First-principles data

## gas-phase dissociation BMe3 → BMe2 + CH3
PBE0-D3(BJ)//ωB97X-D3(BJ) results
remark: not checked against measurements
D_0: 4.29 eV

## the gas-phase dissociation CoCl2 → CoCl + Cl
CCSD(T)//ωB97X-D3(BJ) results
remark: not checked against measurements; spin-contaminated
D_0: 4.43 eV

## gas-phase dissociation AlCl(OiPr) → AlCl + OiPr
B2GP-PLYP-D3(BJ)//ωB97X-D3(BJ) results
remark: not checked against measurements
D_0: 2.96 eV

## unimolecular decomposition of BF(OH)(g) to B(OH)(g) and F(g)
CCSD(T)//ωB97X-D3(BJ) results
remark: not checked against measurements
D_0: 4.98 eV

## the gas-phase dissociation CH2NMe2 → CH3N(CH)CH3 + H, parent molecule: dimethylaminomethyl radical
ωB97M-V//ωB97X-D3(BJ) results
remark: not checked against measurements
D_0: 2.97 eV

## the gas-phase dissociation YMe → Y + CH3
ωB97M-V//ωB97X-D3(BJ) results
remark: not checked against measurements; an atom's spin-orbit lowering may be too small
D_0: 2.83 eV

## unimolecular decomposition of SiH$_3$(OCH$_2$CF$_3$)(g) to SiH$_2$(OCH$_2$CF$_3$)(g) and H(g)
B2GP-PLYP-D3(BJ)//ωB97X-D3(BJ) results
remark: not checked against measurements
D_0: 3.85 eV

## unimolecular decomposition of CrO$_2$Cl(NH$_2$)(g) to CrO$_2$(NH$_2$)(g) and Cl(g)
ωB97M-V//ωB97X-D3(BJ) results
remark: not checked against measurements; unsure, as CCSD(T) disagrees; the double hybrid and the other functionals disagree
D_0: 2.87 eV

## gas-phase dissociation W(OMe)4 → W(OMe)3 + OCH3
PBE0-D3(BJ)//ωB97X-D3(BJ) results
remark: not checked against measurements
D_0: 3.99 eV

## gas-phase dissociation NEtMe2 → (CH3)2NCHCH3 + H, parent molecule: ethyldimethylamine
B2GP-PLYP-D3(BJ)//ωB97X-D3(BJ) results
remark: not checked against measurements
D_0: 3.78 eV

## homolytic cleavage of the Ga–F bond in gaseous GaF
r²SCAN-D4//ωB97X-D3(BJ) results
remark: not checked against measurements
D_0: 5.99 eV

## gas-phase dissociation Zr(OtBu)2 → Zr(OtBu) + OtBu
r²SCAN-D4//ωB97X-D3(BJ) results
remark: not checked against measurements
D_0: 5.00 eV